Computed values

At the r²SCAN level, P at the coincidence-site interface formed by joining Rh(111) to Ti(0001) (most stable site, one solute atom per 1.00 nm², matched at 16:13 surface cells, rotated by 13.9°, Ti strained by 1.6% and 1.6%) (remark: an idealized interface, with no sites tried inside the Ti) shows a d_min(P-Rh) at the P solute of 2.31 Å, a d_min(P-Ti) at the P solute of 2.38 Å and a Voronoi polyhedral volume of the P solute atom of 12.1 Å3. According to transition-state theory on RPBE//r²SCAN+rVV10, the reaction SiH4(g) + NH2* → NH(SiH3)* + H2(g) (exchange with a surface group; the two bonds swap partners) at a surface Al atom on otherwise clean AlN(10-10) (a neighbouring N bears H, 1.23 nm² cell) (remark: not checked against measurements; other bonds change too) has a common logarithm of the barrier-crossing frequency per free site, in s⁻¹, from the gas at 1 Torr and 1100 °C of -4.2, a common logarithm of the barrier-crossing frequency per free site, in s⁻¹, from the gas at 1 Torr and 1350 °C of -3.2 and a common logarithm of the barrier-crossing frequency per free site, in s⁻¹, from the gas at 1 Torr and 1600 °C of -2.4. According to HSE06-D3//r²SCAN+rVV10, dicobalt hexacarbonyl tert-butylacetylene adsorbed on fluorinated bixbyite In2O3(111), with 3.4 bridging F per nm² (coverage 0.56 per nm², intact) (remark: not checked against measurements) has an electronic adsorption energy ΔE_ads, exothermic negative of -1.22 eV. At the G0W0@ωB97X-D3(BJ)//ωB97X-D3(BJ) level, gaseous CF3CF=CHF (name: (Z)-1,2,3,3,3-pentafluoropropene) (remark: not checked against measurements) shows a binding energy of occupied level 11 counted down from the HOMO, degenerate levels counted once of 20.8 eV, a binding energy of occupied level 12 counted down from the HOMO, degenerate levels counted once of 20.9 eV, a binding energy of occupied level 13 counted down from the HOMO, degenerate levels counted once of 22.1 eV, a binding energy of occupied level 14 counted down from the HOMO, degenerate levels counted once of 24.4 eV, a binding energy of occupied level 15 counted down from the HOMO, degenerate levels counted once of 26.8 eV and a binding energy of occupied level 16 counted down from the HOMO, degenerate levels counted once of 38.9 eV.